silicon (Si) (Fd-3m, No. 227), interstitial zinc atom at a 30° Shockley partial dislocation, Burgers vector 1/6⟨112⟩, line along ⟨110⟩, glide plane (111), core structure: glide set, with its core atoms paired along the line, one defect per 15.4 Å of line / r2SCAN (remark: not checked against measurements) / transition level above the bulk valence band (+2/+1, in the bulk): 0.03 eV / transition level above the bulk valence band (+1/0, in the bulk): 0.40 eV
gallium(III) arsenide (GaAs) (F-43m, No. 216), As-site C at the 90° Ga-core Shockley partial, Burgers vector 1/6⟨112⟩, line along ⟨110⟩, glide plane (111), core structure: glide set, with the double-period reconstruction, one defect per 16.0 Å of line / HSE06 on r2SCAN geometries (remark: not checked against measurements; includes the potential of a charged line, which depends on the cell) / transition level above the bulk valence band (+1/-1, at the core): 0.88 eV
indium(III) phosphide (InP) (F-43m, No. 216), V_In at the perfect screw dislocation core, Burgers vector 1/2⟨110⟩, line along ⟨110⟩, core structure: glide set, reconstructed with a double period, one defect per 16.7 Å of line / r2SCAN (remark: not checked against measurements; a neighbour fills the vacancy at the core or in the bulk) / transition level above the bulk valence band (+1/-1, at the core): 0.63 eV / transition level above the bulk valence band (+3/+1, in the bulk): 0.07 eV / transition level above the bulk valence band (+1/-3, in the bulk): 0.80 eV
silicon carbide (SiC) (P6_3mc, No. 186), nickel interstitial at the 90-degree Si-core basal-plane Shockley partial, 4H polytype, Burgers vector 1/3⟨1-100⟩, line along ⟨11-20⟩, glide plane (0001), core structure: glide set, with the double-period reconstruction, one defect per 12.3 Å of line / r2SCAN (remark: not checked against measurements) / transition level above the bulk valence band (+2/+1, at the core): 0.67 eV / transition level above the bulk valence band (+1/0, at the core): 0.94 eV / transition level above the bulk valence band (0/-1, at the core): 2.02 eV / transition level above the bulk valence band (+1/0, in the bulk): 0.23 eV
gallium(III) nitride (GaN) (P6_3mc, No. 186), substitutional Sn on the Ga site at a mixed-type threading dislocation with b = a + c, b = (1/3)⟨11-23⟩, u = [0001], gliding on (1-100), lowest-energy core of those found, linear defect density 1/(10.4 Å) / r2SCAN (remark: not checked against measurements) / transition level above the bulk valence band (+1/-1, at the core): 1.59 eV